DFT results

| compound | symmetry | case | functional | remark | result |
|---|---|---|---|---|---|
| o-Hf0.5Zr0.5O2(100) on a-SiO2 | - | O atom (bonded to 2 Hf at 2.13 to 2.20 Å and 2 Zr at 2.13 to 2.27 Å; 5.3 Å into the orthorhombic Hf0.5Zr0.5O2 from the interface) in a stack | r²SCAN ΔSCF on HSE06 geometries | atoms' shifts narrowly missed their lab check; one small model of the interface; the alloy is an ordered stand-in | core-level O 1s binding-energy shift (relative to the mean line inside the orthorhombic Hf0.5Zr0.5O2) 0.27 eV |
| low-density amorphous InGaZnO4 (4.75 g/cm³) | - | O atom (of a hydroxyl; neighbours Zn at 2.02 Å (which has 4 O), Zn at 2.12 Å (4 O), In at 2.15 Å (5 O); H at 0.978 Å; 0.98 Å from the defect) at interstitial H (charge +1; as a hydroxyl; nearest metals Zn at 2.3 Å, Zn at 2.4 Å, In at 2.6 Å, Zn at 2.7 Å and Ga at 2.9 Å) | HSE06 ΔSCF on r²SCAN geometries | a learned potential made the glass; without the cell's charged background, about 0.2 eV higher per unit of positive charge | core-level O 1s binding-energy shift (relative to its element's mean in the defect-free film) 1.77 eV |
| am-Ga2O3 | - | O atom (neighbours Ga at 1.95 Å (which has 3 O), Ga at 1.97 Å (5 O), Ga at 2.00 Å (4 O), Ga at 2.10 Å (5 O); 2.22 Å from the defect) at an O vacancy (charge 0; the missing O was bonded to 3 Ga; nearest metals Ga at 1.6 Å, Ga at 1.6 Å, Ga at 1.9 Å, Ga at 3.4 Å and Ga at 3.5 Å) | r²SCAN ΔSCF | not checked against measurements; a learned potential made the glass | core-level O 1s binding-energy shift (relative to its element's mean in the defect-free film) 0.69 eV |
| amorphous In-Ga-Zn oxide (In:Ga:Zn = 1:2:1) | - | O atom (neighbours Ga at 1.85 Å (which has 4 O), Ga at 1.96 Å (4 O), In at 2.11 Å (6 O); 3.69 Å from the defect) at interstitial H (charge -1; as H on metal; nearest metals Zn at 1.6 Å, Ga at 1.8 Å, In at 3.1 Å, Ga at 3.2 Å and Ga at 3.2 Å) | HSE06 ΔSCF on r²SCAN geometries | not checked against measurements; a learned potential made the glass; usually not the lowest form at this charge; without the cell's charged background, about 0.2 eV higher per unit of positive charge | core-level O 1s binding-energy shift (relative to its element's mean in the defect-free film) -0.74 eV |
| amorphous In-Zn oxide (In:Zn = 1:1) | - | O atom (neighbours Zn at 1.92 Å (which has 4 O), Zn at 2.02 Å (4 O), In at 2.13 Å (6 O), Zn at 2.45 Å (5 O); 2.28 Å from the defect) at an O vacancy (charge 0; the missing O was bonded to 1 In and 3 Zn; nearest metals In at 1.5 Å, Zn at 1.7 Å, Zn at 2.4 Å, Zn at 2.4 Å and In at 3.4 Å) | r²SCAN ΔSCF | not checked against measurements; a learned potential made the glass | core-level O 1s binding-energy shift (relative to its element's mean in the defect-free film) -0.44 eV |
| GaN(10-10) (clean surface) | - | O atom (in C2H3O2; bonded to C, and to Ga of the surface; one of 2 alike) of reacted acetic acid (split into C2H3O2 (on Ga) and H (on N)), coverage 1.01 per nm² | PBEsol ΔSCF on r²SCAN+rVV10 geometries | not checked against measurements; other products may be lower | core-level O 1s binding-energy shift (relative to O bonded to C in gaseous AcOH) -0.69 eV |
| amorphous 5:1:6 indium-gallium-zinc oxide | - | O atom (neighbours Zn at 1.96 Å (which has 4 O), Zn at 1.99 Å (5 O), Zn at 2.07 Å (4 O), In at 2.18 Å (5 O)), defect-free, quenched sample 4 | LAK ΔSCF on r²SCAN geometries | not checked against measurements; a learned potential made the glass | core-level O 1s binding-energy shift (relative to its element's mean in the defect-free film) -0.05 eV |
| amorphous 4:2:3 indium-gallium-zinc oxide | - | O atom (neighbours Ga at 1.93 Å (which has 5 O), Zn at 1.98 Å (4 O), In at 2.20 Å (6 O), In at 2.26 Å (5 O); 2.48 Å from the defect) at an O vacancy holding one H (charge +1; as H on metal; the missing O was bonded to 3 In and 1 Zn; nearest metals In at 2.1 Å, In at 2.3 Å, Zn at 2.3 Å, In at 2.4 Å and Zn at 3.2 Å) | LAK ΔSCF on r²SCAN geometries | not checked against measurements; a learned potential made the glass; without the cell's charged background, about 0.2 eV higher per unit of positive charge | core-level O 1s binding-energy shift (relative to its element's mean in the defect-free film) -0.05 eV |
| NiAl(110) (clean surface) | - | O atom (bonded to H and C, and to Al of the surface) of intact adsorbed HCOOH, coverage 1.08 per nm² | r²SCAN ΔSCF on r²SCAN+rVV10 geometries | not checked against measurements | core-level O 1s binding-energy shift (relative to O bonded to H and C in gaseous HCOOH, after adding the adsorbate-free surface's work function) -3.20 eV; initial-state part of the O 1s shift (relative to O bonded to H and C in gaseous HCOOH, after adding the adsorbate-free surface's work function) 0.32 eV; final-state (screening) part of the O 1s shift (relative to O bonded to H and C in gaseous HCOOH, after adding the adsorbate-free surface's work function) -3.52 eV |
| Pt(111)/a-SiO2/Pt(111) | - | O atom (bonded to 1 Si at 1.62 Å and 2 Pt at 2.13 to 2.14 Å; 1.5 Å outside the electrode's outer plane) in a stack | LAK ΔSCF on r²SCAN geometries | atoms' shifts narrowly missed their lab check; one small model of the interface; the stack has a lower, rebuilt form; the shift's zero is unsure by a few tenths of an eV | core-level O 1s binding-energy shift (relative to the mean line 3 to 5.5 Å from the metal in the amorphous SiO2) -2.00 eV |
| Al2O3 on As-terminated In0.5Ga0.5As(001) | - | added O atom (bonded to 1 H at 0.97 Å, 1 Ga at 1.93 Å and 1 In at 2.45 Å; 2.9 Å into the In0.5Ga0.5As from the interface) at O on As's site with added H (charge +2; 3.0 Å into the In0.5Ga0.5As from the interface) in a stack | PBEsol ΔSCF on HSE06 geometries | atoms' shifts narrowly missed their lab check; one small model of the interface; the alloy is an ordered stand-in; includes this model's interface dipole | core-level O 1s binding-energy shift (relative to the mean line inside the amorphous Al2O3 without the defect) -0.60 eV; initial-state part of the O 1s shift (relative to the mean line inside the amorphous Al2O3 without the defect) 0.47 eV; final-state (screening) part of the O 1s shift (relative to the mean line inside the amorphous Al2O3 without the defect) -1.07 eV |
| OH-terminated amorphous SiO2 (4.1 OH nm⁻²) | - | O atom (in C6H15O3Si; bonded to C and Si; one of 2 alike) of the adsorbed product of the step O-H* + Si(OEt)4 → O-Si(OEt)3* + EtOH, coverage 0.69 per nm² | r²SCAN ΔSCF on r²SCAN+rVV10 geometries | not checked against measurements; one small patch, and a learned potential made the glass; the surface is metastable, as it has a lower form; the product may have lower forms | core-level O 1s binding-energy shift (relative to O bonded to C and Si in gaseous Si(OEt)4) 0.19 eV; initial-state part of the O 1s shift (relative to O bonded to C and Si in gaseous Si(OEt)4) 0.73 eV; final-state (screening) part of the O 1s shift (relative to O bonded to C and Si in gaseous Si(OEt)4) -0.54 eV |
| amorphous ternary oxide containing indium and gallium in a mole ratio of 2 to 1 | - | O atom (neighbours In at 2.13 Å (which has 6 O), In at 2.16 Å (6 O), In at 2.17 Å (6 O), In at 2.35 Å (6 O); 2.87 Å from the defect) at interstitial H (charge -1; as H on metal; nearest metals In at 1.8 Å, In at 2.2 Å, In at 2.5 Å, In at 3.0 Å and In at 3.2 Å) | HSE06 ΔSCF on r²SCAN geometries | not checked against measurements; a learned potential made the glass; usually not the lowest form at this charge; includes a lasting rearrangement of the glass; without the cell's charged background, about 0.2 eV higher per unit of positive charge | core-level O 1s binding-energy shift (relative to its element's mean in the defect-free film) -0.03 eV |
| amorphous In-Ga-Zn oxide (In:Ga:Zn = 1:1:4) | - | O atom (of those within 4 Å) whose 1s level changes most at interstitial H (charge -1) | r²SCAN ΔSCF | not checked against measurements; a learned potential made the glass; without the cell's charged background, about 0.2 eV higher per unit of positive charge; some sites include a lasting rearrangement of the glass; most sites probably have a lower form | core-level O 1s binding-energy shift (relative to its element's mean in the defect-free film, mean over 16 sites) -0.38 eV; core-level O 1s binding-energy shift (relative to its element's mean in the defect-free film, lowest of 16 sites) -1.05 eV; core-level O 1s binding-energy shift (relative to its element's mean in the defect-free film, highest of 16 sites) 0.82 eV; core-level O 1s binding-energy shift (relative to its element's mean in the defect-free film, mean over the 3 sites where it's bonded to 1 In and 2 Zn) -0.90 eV; core-level O 1s binding-energy shift (relative to its element's mean in the defect-free film, mean over the 3 sites where it's bonded to 1 In and 3 Zn) -0.58 eV |
| a-HfO2/a-InGa3Zn2O8 stack | - | O atom (bonded to 2 Ga at 1.87 to 1.89 Å, 1 Zn at 2.13 Å and 1 In at 2.48 Å; 2.8 Å from the defect's centre; 5.0 Å into the amorphous InGa3Zn2O8 from the interface) at an O vacancy (charge +2; 2.5 Å into the amorphous InGa3Zn2O8 from the interface) in a stack | PBEsol ΔSCF on HSE06 geometries | atoms' shifts narrowly missed their lab check; one small model of the interface; includes a wider rearrangement of the stack | core-level O 1s binding-energy shift (relative to the mean line inside the amorphous InGa3Zn2O8 without the defect) 0.93 eV; initial-state part of the O 1s shift (relative to the mean line inside the amorphous InGa3Zn2O8 without the defect) 1.05 eV; final-state (screening) part of the O 1s shift (relative to the mean line inside the amorphous InGa3Zn2O8 without the defect) -0.12 eV |
| amorphous In-Ga-Zn oxide (In:Ga:Zn = 2:1:1) | - | O atom (of a hydroxyl; neighbours Ga at 1.95 Å (which has 5 O), Ga at 1.99 Å (6 O), Zn at 2.38 Å (5 O); H at 0.973 Å; 0.97 Å from the defect) at an O vacancy holding two H (charge +2; as one H on metal and a hydroxyl; the missing O was bonded to 4 In; nearest metals In at 2.0 Å, In at 2.3 Å, In at 2.4 Å, In at 2.7 Å and In at 3.6 Å) | LAK ΔSCF on r²SCAN geometries | a learned potential made the glass; without the cell's charged background, about 0.2 eV higher per unit of positive charge | core-level O 1s binding-energy shift (relative to its element's mean in the defect-free film) 2.27 eV |
| 4H-silicon carbide | - | O–H defect pair (O_i–H_i), 4H polytype, charge -1, atom: O with 1 C at 1.41 Å and 1 Si at 1.63 Å, part of the defect | HSE06 ΔSCF on r²SCAN geometries | such values missed their lab check | core-level O 1s binding-energy shift (relative to O on C's site at charge +2) -3.19 eV |
| Si(111)–SiO2 interface | - | O atom (bonded to 1 H at 0.98 Å and 2 Si at 1.74 Å; bonded to the added H; 5.2 Å into the amorphous SiO2 from the interface) at interstitial H (charge +1; 5.1 Å into the amorphous SiO2 from the interface) in a stack | PBEsol ΔSCF on HSE06 geometries | atoms' shifts narrowly missed their lab check; one small model of the interface; a final state kept from drawing electrons into an empty level | core-level O 1s binding-energy shift (relative to the mean line inside the amorphous SiO2 without the defect) 3.88 eV; initial-state part of the O 1s shift (relative to the mean line inside the amorphous SiO2 without the defect) 3.69 eV; final-state (screening) part of the O 1s shift (relative to the mean line inside the amorphous SiO2 without the defect) 0.19 eV |
| monoclinic hafnia | - | O–Si defect pair (O_i–Si_Hf), charge 0, on the O site with 4 Hf at 2.14 to 2.25 Å, atom: O with 3 Hf at 2.03 to 2.07 Å and 1 O at 2.28 Å, 2.3 Å from the defect | PBEsol ΔSCF on r²SCAN geometries | such values missed their lab check | core-level O 1s binding-energy shift (relative to the same site in the perfect crystal) -0.70 eV; core-level O 1s binding-energy shift (relative to the mean over O's sites in the perfect crystal) -0.47 eV |
| amorphous Ga-Zn oxide (Ga:Zn = 5:1) | - | random atom, defect-free | LAK ΔSCF on r²SCAN geometries | not checked against measurements; a learned potential made the glass | core-level O 1s binding-energy shift (relative to its element's mean in the defect-free film, highest of 16 sites) 0.82 eV; scatter (1σ) of the core-level O 1s binding-energy shift (over 16 sites) 0.50 eV; core-level O 1s binding-energy shift (relative to its element's mean in the defect-free film, mean over the 4 sites where it's bonded to 2 Ga and 1 Zn) -0.03 eV; core-level O 1s binding-energy shift (relative to its element's mean in the defect-free film, mean over the 7 sites where it's bonded to 3 Ga) 0.31 eV; core-level Zn 2p binding-energy shift (relative to its element's mean in the defect-free film, mean over 4 sites) -0.35 eV; core-level Zn 2p binding-energy shift (relative to its element's mean in the defect-free film, lowest of 4 sites) -0.57 eV |
| rutile SnO2 | P42/mnm | Ti on Sn's site, charge 0, atom: O with 1 Ti at 2.00 Å and 2 Sn at 2.08 Å, 2.0 Å from the defect | PBEsol ΔSCF on r²SCAN geometries | such values missed their lab check | core-level O 1s binding-energy shift (relative to the perfect crystal) -0.30 eV |
| a-La2O3/a-HfO2 stack | - | O atom (bonded to 4 Hf at 2.10 to 2.32 Å; 3.6 Å into the amorphous HfO2 from the interface) in a stack | PBEsol ΔSCF on HSE06 geometries | atoms' shifts narrowly missed their lab check; one small model of the interface; includes this model's interface dipole | core-level O 1s binding-energy shift (relative to the mean line inside the amorphous La2O3) 1.70 eV; initial-state part of the O 1s shift (relative to the mean line inside the amorphous La2O3) 1.33 eV; final-state (screening) part of the O 1s shift (relative to the mean line inside the amorphous La2O3) 0.37 eV |
| diamond cubic silicon | Fd-3m, no. 227 | O–B defect pair (O_i–B_Si), charge -1, atom: O with 2 Si at 1.61 to 1.62 Å, part of the defect | PBEsol ΔSCF on r²SCAN geometries | such values missed their lab check; one k-point can split like atoms by about 0.3 eV | core-level O 1s binding-energy shift (relative to interstitial O at charge 0) -0.36 eV |
| HfO2/SiO2/Si0.75Ge0.25(001) (channel strained to Si) | - | O atom (bonded to 2 Si at 1.61 to 1.64 Å with an angle of 124°; 2.4 Å into the amorphous SiO2 from the SiO2/HfO2 interface nearest the channel's lower face) in a stack | r²SCAN ΔSCF on HSE06 geometries | atoms' shifts narrowly missed their lab check; one small model of the interface; the alloy is an ordered stand-in | core-level O 1s binding-energy shift (relative to the mean line inside the amorphous SiO2 on the channel's upper face) -0.23 eV |